Crystal; Symmetry; System; Functional; Result
SrFePt; Imma; +2.4% uniaxial strain along [100]; DFT-PBEsol; "cell length a 5.266 Å; lattice parameter b 5.654 Å; unit-cell edge length c 7.545 Å; volumetric mass density 10.01 g/cm3; average nearest-neighbor distance ⟨dNN⟩ 2.819 Å; minimum distance from Sr to its nearest neighbors 3.124 Å"
Pb₂ZrSnO₆; No. 99; -2.4% [001] uniaxial strain; DFT-PBEsol; electron effective mass m* 0.33 m_e
Cd2SeTe; R3m; -; MACE-MPA-0 (machine-learned potential); mean atomic volume 33.4 Å^3/atom
Ba₄CoRe₂O₁₂; No. 166; -; DFT (r2SCAN); maximum local spin moment 2.730 Bohr magnetons
AuAgHg₂; No. 25; -1.5% isotropic strain within the (001) plane; DFT-PBEsol; "longest Ag–X distance (X = first-shell neighbor) 3.086 Å; strain component in the direction normal to (001) 2.371 %"
SrAl₂ZrO₆; No. 121; pressure: 5 GPa; DFT (LDA); harmonic average of the effective mass of holes over crystal directions 0.968 m_e
La₂NiZnSb₄; No. 115; -0.8% isotropic strain within the (110) plane; SevenNet-0 (machine-learned potential); mean atomic volume 25.1 Å^3/atom
LuBiAl₂O₆; No. 123; lattice fixed to that of LuYAl₂O₆; r2SCAN+rVV10; computed minimum vertical band gap 3.621 eV